Computed values

RhSiTe (P2₁/c, no. 14) by r2SCAN -> K/μ 1.59, longitudinal sound velocity 5.58 km/s, transverse acoustic velocity 3.26 km/s, Debye sound velocity vD 3.62 km/s, Debye characteristic temperature 402 K, lower limit of lattice thermal conductivity 0.94 W/mK
Ni₃Mn₂VP₆O₂₄ (R3, no. 146) by HSE06 -> computed band-gap energy 0.00 eV
Fe₂La₂C₃ (C2/m, no. 12) by r2SCAN -> C11 183 GPa, C12 36.3 GPa, C13 61.3 GPa, C22 196 GPa, C23 84.2 GPa, C33 184 GPa
InBi (P4/nmm) by r2SCAN+rVV10 -> shear modulus 17.0 GPa, elastic modulus (E) 44.1 GPa, Poisson's ratio ν 0.30, crystallographic density Dx 8.82 g/cm3, B 34.2 GPa, universal anisotropy index A^U 1.3
ZrP2S6 (Fdd2) by r2SCAN+rVV10 shifted to the HSE06 gap -> long-wavelength limit of the optical refractive index n∞ 2.33, high-frequency dielectric constant ε∞ 5.41, refractive index at 589 nm 2.49, long-wavelength refractive-index anisotropy 0.214, birefringence at 589 nm 0.283, Abbe's number 8.9
ZnCrN2 (I-42d) by r2SCAN -> bulk modulus B0 184 GPa
RbSbBr6 (C2/c) by r2SCAN+rVV10 -> n(Rb 4p) per atom summed over filled states 6.0, centre of gravity of the occupied Rb 4p states with respect to the top of the valence band -9.30 eV, n(Sb 5s) per atom summed over filled states 1.4, centre of gravity of the occupied Sb 5s states with respect to the top of the valence band -9.79 eV, n(Sb 5p) per atom summed over filled states 2.4, n(Br 4p) per atom summed over filled states 5.3
IrNiSi₂ (Pmc2₁, no. 26) by r2SCAN -> abs. cross section per particle volume (small sphere in water, 400–700 nm) 10 μm²/μm³, abs. cross section per particle volume (small sphere in water, 700–1350 nm) 4.7 μm²/μm³